DFT results

## HgCd₅Se₃Te₃ (space group P3m1), neutral vacant Se site (Va_Se) (site 2 of 3), 36-atom supercell, referenced to the pure elements
DFT-HSE06 results
E_f: 3.27 eV

## Cd3Hg3SeTe5 (space group Pmm2), neutral Se-on-Hg antisite (site 2 of 3), 24-atom cell, from the pure elements
SOGGA11 results
remark: doubtful: it includes the strain energy of another functional's geometry
E_f: 2.14 eV